compound & symmetry & system & method & theoretical lowest direct bandgap [eV] & experiment \\
\hline
CdI2-type hafnium(IV) sulfide & - & +1.5% shear strain between [1-100] and [11-20] & HSE06+D3(BJ) & 2.792 & - \\
Ga$_4$GeAs$_2$Se & I$\bar{4}$2m, tetragonal & - & PBEsol0 & 1.970 & - \\
K$_2$NbSbO$_6$ & Fm$\bar{3}$m, cubic & on the lattice of K2NbBiO6 & DFT-HSE06 & 3.069 & - \\
GaSe (gallium monoselenide) & C2/m, monoclinic & - & rev-vdW-DF2 & 1.190 & GaSe (ε, P-6m2): smallest direct gap 2.03 eV (single crystal, optical absorption) \\